Calculated properties

Task: estimate the optB88-vdW result for Sn5GeSi3C (Cm) (P = 0.5 GPa).
Answer: density of states within about 0.2 eV of the Fermi level 0.053 states/eV per atom

Q: What does DFT-PBEsol give for Zn4Si (Im-3m) (in the Au4Si lattice)?
A: The density of states within about 0.2 eV of the Fermi level is 0.329 states/eV per atom.

Task: estimate the DFT-r2SCAN result for RbK3N4F2 (Cm) (P = 15 GPa).
Answer: density of states within about 0.2 eV of the Fermi level 0.326 states/eV per atom

Task: estimate the MS-B86bl result for PtSe (R3m) ((0001) in-plane biaxial strain of +2%).
Answer: density of states within about 0.2 eV of the Fermi level 0.483 states/eV per atom

Task: estimate the vdW-DF2 result for Heusler TiCu2Al (+3% strain along the [110] axis, no transverse cell relaxation).
Answer: density of states within about 0.2 eV of the Fermi level 0.505 states/eV per atom, mean Fermi velocity 4.255 10⁵ m/s, energy relative to the unstrained cell 7.356 meV/atom and uniaxial stress, positive in tension 5.384 GPa

Task: estimate the BEEF-vdW result for Y2CuZnP2O2 (P-4m2).
Answer: density of states within about 0.2 eV of the Fermi level 0.241 states/eV per atom

Task: estimate the HISS result for SrAgZn2Ga (Imm2) (in the SrMgZn2Ga lattice).
Answer: density of states within about 0.2 eV of the Fermi level 0.475 states/eV per atom

Q: What does DFT-PBEsol give for TiNi4Al5 (P4/mmm)?
A: The density of states within about 0.2 eV of the Fermi level is 0.503 states/eV per atom, the shear modulus (Hill average) is 80.36 GPa, the Young's modulus (Hill average) is 206.0 GPa, the elastic constant C11 is 216.2 GPa, the elastic constant C12 is 128.1 GPa and the elastic constant C13 is 128.6 GPa.